DFT results

| Compound | Space group | Theory | Result |
|---|---|---|---|
| C₅H₁₂N₂O₃ | P2/c, monoclinic | r²SCAN+rVV10 | number of electrons in occupied 2p states per N atom 4.2; occupied N 2p band center relative to the valence band maximum -4.75 eV |
| Ba6PtAs2 | C2/m | r²SCAN+rVV10 | number of electrons in occupied 4p states per As atom 5.0; E_F-referenced center of mass of the occupied As 4p partial DOS -1.84 eV |
| Fr2NbSCl5 | I4mm | r²SCAN+rVV10 | number of electrons in occupied 4d states per Nb atom 3.6; number of electrons in occupied 3p states per S atom 4.5; occupied S 3p band center relative to the valence band maximum -0.85 eV; number of electrons in occupied 3p states per Cl atom 5.5; occupied Cl 3p band center relative to the valence band maximum -1.75 eV |
| YbNbF₇ | P2₁/m, monoclinic | r2SCAN | number of electrons in occupied 5d states per Yb atom 0.8; E_F-referenced center of mass of the occupied Yb 5d partial DOS -6.99 eV; number of electrons in occupied 4f states per Yb atom 13.3; E_F-referenced center of mass of the occupied Yb 4f partial DOS -1.20 eV; number of electrons in occupied 4d states per Nb atom 2.3; E_F-referenced center of mass of the occupied Nb 4d partial DOS -7.30 eV |
| Na3MnCr2O6 | C2/m | r²SCAN+U | number of electrons in occupied 3d states per Mn atom 4.9; occupied Mn 3d band center relative to the valence band maximum -3.91 eV; number of electrons in occupied 3d states per Cr atom 4.1; occupied Cr 3d band center relative to the valence band maximum -2.49 eV; number of electrons in occupied 2p states per O atom 5.1; occupied O 2p band center relative to the valence band maximum -3.62 eV |
| PtTi₂Se₆ | C2/m, monoclinic | r²SCAN+rVV10 | number of electrons in occupied 5d states per Pt atom 8.4; E_F-referenced center of mass of the occupied Pt 5d partial DOS -4.42 eV; number of electrons in occupied 3d states per Ti atom 2.6; E_F-referenced center of mass of the occupied Ti 3d partial DOS -3.07 eV; number of electrons in occupied 4p states per Se atom 4.4; E_F-referenced center of mass of the occupied Se 4p partial DOS -3.18 eV |
| Ca₂RhIr₃Sb₄ | P4̄m2, tetragonal | r2SCAN | number of electrons in occupied 4d states per Rh atom 8.6; E_F-referenced center of mass of the occupied Rh 4d partial DOS -2.70 eV; number of electrons in occupied 5d states per Ir atom 8.3; E_F-referenced center of mass of the occupied Ir 5d partial DOS -3.03 eV; number of electrons in occupied 5s states per Sb atom 1.6; E_F-referenced center of mass of the occupied Sb 5s partial DOS -10.48 eV |
| CeAu₄Cd₂ | I4/mmm, tetragonal | r2SCAN | number of electrons in occupied 5d states per Ce atom 2.4; E_F-referenced center of mass of the occupied Ce 5d partial DOS -2.95 eV; number of electrons in occupied 4f states per Ce atom 1.2; E_F-referenced center of mass of the occupied Ce 4f partial DOS -0.55 eV; number of electrons in occupied 5d states per Au atom 9.7; E_F-referenced center of mass of the occupied Au 5d partial DOS -4.69 eV |
| LaY₃Mg₂ | P4/mmm, tetragonal | r2SCAN | number of electrons in occupied 5d states per La atom 2.5; E_F-referenced center of mass of the occupied La 5d partial DOS -0.81 eV; number of electrons in occupied 4f states per La atom 0.1; E_F-referenced center of mass of the occupied La 4f partial DOS -0.39 eV; number of electrons in occupied 4d states per Y atom 2.3; E_F-referenced center of mass of the occupied Y 4d partial DOS -0.93 eV |
| KUBS₄ | P2₁/m, monoclinic | r2SCAN | number of electrons in occupied 3p states per K atom 6.0; occupied K 3p band center relative to the valence band maximum -13.76 eV; number of electrons in occupied 6d states per U atom 2.2; number of electrons in occupied 5f states per U atom 2.9; occupied U 5f band center relative to the valence band maximum -0.66 eV; number of electrons in occupied 2p states per B atom 2.3 |
| Cs₂SeBr₄Cl₂ | I4/mmm, tetragonal | r²SCAN+rVV10 | number of electrons in occupied 5p states per Cs atom 6.0; occupied Cs 5p band center relative to the valence band maximum -6.42 eV; number of electrons in occupied 4p states per Se atom 3.1; number of electrons in occupied 4p states per Br atom 5.4; occupied Br 4p band center relative to the valence band maximum -1.25 eV; number of electrons in occupied 3p states per Cl atom 5.4 |
| Cs₂Rb₃AtO₆ | C2/m, monoclinic | r2SCAN | number of electrons in occupied 2p states per O atom 5.1; occupied O 2p band center relative to the valence band maximum -1.21 eV |
| C₂H₈Br₃CuNO | P1̄, triclinic | r²SCAN+rVV10 | number of electrons in occupied 2p states per C atom 2.8; occupied C 2p band center relative to the valence band maximum -5.71 eV; number of electrons in occupied 2p states per O atom 4.8; occupied O 2p band center relative to the valence band maximum -4.33 eV; number of electrons in occupied 4p states per Br atom 5.5; occupied Br 4p band center relative to the valence band maximum -1.89 eV |
| double perovskite LiLa₂IrO₆ | - | r2SCAN | number of electrons in occupied 2p states per O atom 4.8; occupied O 2p band center relative to the valence band maximum -3.37 eV |
| NiTiSnS₃ | P2₁/m, monoclinic | r2SCAN | number of electrons in occupied 5p states per Sn atom 1.8; number of electrons in occupied 3p states per S atom 4.6; occupied S 3p band center relative to the valence band maximum -4.09 eV |
| Sc₃RhGaAl₂Si₂ | Amm2, orthorhombic | r2SCAN | number of electrons in occupied 3d states per Sc atom 1.9; E_F-referenced center of mass of the occupied Sc 3d partial DOS -2.38 eV; number of electrons in occupied 4d states per Rh atom 8.4; E_F-referenced center of mass of the occupied Rh 4d partial DOS -3.18 eV; number of electrons in occupied 4s states per Ga atom 1.0; E_F-referenced center of mass of the occupied Ga 4s partial DOS -7.60 eV |
| C₄H₁₄F₅InN₂ | Ibam, orthorhombic | r²SCAN+rVV10 | number of electrons in occupied 2p states per N atom 4.1; occupied N 2p band center relative to the valence band maximum -5.21 eV; number of electrons in occupied 1s states per H atom 0.6; occupied H 1s band center relative to the valence band maximum -4.05 eV; number of electrons in occupied 5s states per In atom 0.4; occupied In 5s band center relative to the valence band maximum -3.84 eV |
| La₂PdCu | Amm2, orthorhombic | r2SCAN | number of electrons in occupied 3d states per Cu atom 9.7; E_F-referenced center of mass of the occupied Cu 3d partial DOS -3.18 eV |
| InAlRuO₆ | P3̄1c, trigonal | r2SCAN | number of electrons in occupied 5s states per In atom 0.5; E_F-referenced center of mass of the occupied In 5s partial DOS -5.76 eV; number of electrons in occupied 5p states per In atom 0.7; E_F-referenced center of mass of the occupied In 5p partial DOS -4.24 eV; number of electrons in occupied 3p states per Al atom 0.6; E_F-referenced center of mass of the occupied Al 3p partial DOS -4.46 eV |
| La₂Fe₃Si₅ | Ibam, orthorhombic | r2SCAN | number of electrons in occupied 3p states per Si atom 2.9; E_F-referenced center of mass of the occupied Si 3p partial DOS -3.62 eV |
| Sc₃Al | Immm, orthorhombic | r2SCAN | number of electrons in occupied 3d states per Sc atom 1.9; E_F-referenced center of mass of the occupied Sc 3d partial DOS -1.09 eV; number of electrons in occupied 3p states per Al atom 2.7; E_F-referenced center of mass of the occupied Al 3p partial DOS -2.05 eV |
| SrCuZn(PO₄)₂ | P1̄, triclinic | r²SCAN+U | number of electrons in occupied 3d states per Cu atom 9.2; occupied Cu 3d band center relative to the valence band maximum -3.14 eV; number of electrons in occupied 3d states per Zn atom 9.9; occupied Zn 3d band center relative to the valence band maximum -4.35 eV; number of electrons in occupied 3p states per P atom 1.0; occupied P 3p band center relative to the valence band maximum -5.12 eV |
| Ra₂TcF₈ | C2/m, monoclinic | r2SCAN | number of electrons in occupied 4d states per Tc atom 4.5; occupied Tc 4d band center relative to the valence band maximum -3.25 eV; number of electrons in occupied 2p states per F atom 5.7; occupied F 2p band center relative to the valence band maximum -3.54 eV |
| Zr₃N | R3̄c, rhombohedral | r2SCAN | number of electrons in occupied 4d states per Zr atom 2.8; E_F-referenced center of mass of the occupied Zr 4d partial DOS -1.62 eV; number of electrons in occupied 2p states per N atom 4.1; E_F-referenced center of mass of the occupied N 2p partial DOS -4.64 eV |